1. CuAu-I ordered InGaAs2, (Vac_As–Vac_In) defect complex, atomically ordered alloy, global-minimum geometry for each charge state q: HSE06 (remark: it may have changed its form; not checked against measurements) change in formation energy at +2% biaxial strain in the (001) plane (charge +1, Fermi level at the valence band top) 13 meV
2. HZO [Pc], (Al_Hf–C_O) defect complex, atomically ordered alloy, global-minimum geometry for each charge state q: HSE06 (remark: the supercell may bias an open shell's anisotropy; a charge isn't stable at this strain; not checked against measurements) change in formation energy at +2% biaxial strain in the (001) plane (charge 0) -43 meV
3. α-quartz germanium dioxide, (F_O–H_i) defect complex, minimum-energy configuration at every charge state: HSE06 (remark: the pair may not be bound; it may have changed its form; not checked against measurements) change in formation energy at +2% biaxial strain in the (001) plane (charge +2, Fermi level at the valence band top) 32 meV
4. rock-salt zirconium nitride, point defect Cr_Zr: PBEsol (remark: it may have changed its form; not checked against measurements) change in formation energy at +2% biaxial strain in the (001) plane 239 meV
5. beta-Si3N4 [P63/m], vacancy of N next to interstitial H, in its lowest form at each charge: HSE06 (remark: it may have changed its form; not checked against measurements) change in formation energy at +2% biaxial strain in the (001) plane (charge +2, Fermi level at the valence band top) -484 meV
6. IGZO [P2/m], (F_O–Li_Zn) defect complex, no cation disorder, lowest-energy defect geometry at each charge: HSE06 (remark: the supercell may bias an open shell's anisotropy; a charge isn't stable at this strain; not checked against measurements) change in formation energy at +2% biaxial strain in the (001) plane (charge +2, Fermi level at the valence band top) 122 meV
7. monoclinic gallium oxide, point defect Zn_Ga, minimum-energy configuration at every charge state: HSE06 (remark: the supercell may bias an open shell's anisotropy; a charge isn't stable at this strain; not checked against measurements) change in formation energy at +2% biaxial strain in the (001) plane (charge 0) -115 meV
8. hexagonal La2O3 [P-3m1], Al on La's site next to a vacancy of O, in its lowest form at each charge: HSE06 (remark: it may have changed its form; not checked against measurements) change in formation energy at +2% biaxial strain in the (001) plane (charge +2, Fermi level at the valence band top) 424 meV